Calculated properties

Crystal & Space group & Case & Functional & Median free path (heat carriers) [nm] & Median speed (heat carriers) [km/s] & Median lifetime (heat carriers) [ps] \\
\hline
tetragonal thulium pyrogermanate & - & at a temperature of 600 K & DFT (r2SCAN) & 23 & 2.6 & 6.7 \\
PrHo$_{3}$S$_{6}$ & P2$_{1}$/m & at a temperature of 300 K & DFT (r2SCAN) & 40 & 2.2 & 18 \\
BaF7Ta & Pa-3 & absolute temperature 300 K & DFT (r2SCAN) & 11 & 1.7 & 5.1 \\
sodium lutetium sulfide & R$\bar{3}$m & at a temperature of 600 K & DFT (r2SCAN) & 8.8 & 2.2 & 4.6 \\
CaF6MgNi & P-31c & absolute temperature 300 K & r2SCAN+U & 25 & 2.9 & 7.8 \\
Gd$_{3}$BiO$_{7}$ & Cmcm & at a temperature of 300 K & DFT (r2SCAN) & 22 & 2.7 & 5.8 \\
D022 TiAl3 & I4/mmm & at 600 K & DFT (r2SCAN) & 15 & 3.8 & 4.0 \\
alpha-magnesium chloride & - & at a temperature of 600 K & r2SCAN+rVV10 & 7.0 & 3.2 & 1.9 \\
beta-NaFeO2-type lithium thioindate & - & at a temperature of 300 K & DFT (r2SCAN) & 100 & 2.0 & 42 \\
MgSeO3 & Pnma & at 600 K & DFT (r2SCAN) & 10 & 3.2 & 2.8 \\
potassium copper phosphate & Cmce & at a temperature of 300 K & DFT (r2SCAN) & 22 & 2.5 & 6.5 \\
ZrSnO4 & Cmmm & at 300 K & DFT (r2SCAN) & 63 & 4.0 & 14 \\
Ba4In6O13 & Iba2 & at 300 K & DFT (r2SCAN) & 20 & 2.3 & 8.3 \\
titanium pyroarsenate & C2/c & at a temperature of 300 K & DFT (r2SCAN) & 41 & 3.1 & 12 \\
Ag$_{2}$InGaO$_{4}$ & P$\bar{3}$m1 & at a temperature of 600 K & DFT (r2SCAN) & 18 & 3.1 & 5.2 \\
Ba$_{2}$NiIrO$_{6}$ & Fm$\bar{3}$m & at a temperature of 600 K & r2SCAN+U & 16 & 2.8 & 6.2 \\
delta-germanium disulfide & - & at a temperature of 300 K & r2SCAN+rVV10 & 34 & 2.1 & 15 \\
BaSm$_{2}$S$_{4}$ & Pnma & at a temperature of 300 K & r2SCAN+rVV10 & 33 & 2.2 & 14 \\
BaAuO$_{2}$ & C2/m & at a temperature of 600 K & DFT (r2SCAN) & 5.1 & 1.8 & 3.4 \\
Sr$_{2}$LuRuO$_{6}$ double perovskite & - & at a temperature of 300 K & DFT (r2SCAN) & 23 & 2.8 & 8.5 \\
Sr$_{5}$Mn$_{5}$O$_{13}$ & P4/m & at a temperature of 300 K & r2SCAN+U & 30 & 3.5 & 8.3 \\
CaFeO$_{2}$ & P$\bar{4}$2$_{1}$m & at a temperature of 300 K & r2SCAN+U & 26 & 3.4 & 6.9 \\
Ca$_{2}$GaVO$_{6}$ & P2$_{1}$/c & at a temperature of 300 K & DFT (r2SCAN) & 12 & 3.7 & 3.1 \\
BiFe2ScO6 & R3 & at 600 K & r2SCAN+U & 24 & 3.0 & 8.6 \\
Ba4Nb2WO12 & R3m & at 300 K & DFT (r2SCAN) & 15 & 2.6 & 4.7 \\
Ca$_{3}$Cu$_{2}$Zn$_{2}$P$_{4}$ & P$\bar{3}$m1 & at a temperature of 600 K & DFT (r2SCAN) & 17 & 3.0 & 5.6 \\
B20 osmium monosilicide & - & at a temperature of 600 K & DFT (r2SCAN) & 22 & 2.4 & 8.2 \\
BeGaAlSe$_{4}$ & I$\bar{4}$ & at a temperature of 600 K & DFT (r2SCAN) & 58 & 2.6 & 22 \\
AgCu$_{4}$(AsO$_{4}$)$_{3}$ & C2/c & at a temperature of 300 K & DFT (r2SCAN) & 17 & 2.2 & 5.5 \\
Sr$_{2}$Bi$_{2}$O$_{5}$ & P2$_{1}$/m & at a temperature of 300 K & DFT (r2SCAN) & 45 & 1.8 & 23 \\
phosphorus oxynitride & I2$_{1}$2$_{1}$2$_{1}$ & at a temperature of 300 K & DFT (r2SCAN) & 58 & 5.3 & 10 \\
Sr6TeSe3S2 & C2/m & at 300 K & r2SCAN+rVV10 & 39 & 2.2 & 17 \\